Calculated properties

At the RPBE level, Mo-site Ni at the symmetric tilt grain boundary with (112) boundary plane and [1-10] tilt axis in C11b MoSi2 (A = 0.82 nm² per solute) (remark: not checked against measurements) shows a Rice-Wang change in work of separation per solute atom, solute at its most stable site on either fracture surface (negative if embrittling) of -1.59 eV.
At the r2SCAN+rVV10 on rev-vdW-DF2 geometries level, an ordered monolayer of the aminosilane C15H35NSi (O-H* + R-SiMe2(NMe2) → O-SiMe2R* + HNMe2, R = undecyl) on α-quartz SiO2(0001) with 9.7 geminal silanols per nm² (2.44 molecules per nm², 2 per cell) (remark: not checked against measurements) shows a monolayer formation energy per molecule from the uncoated substrate and the vapor (negative values favorable) of -1.19 eV.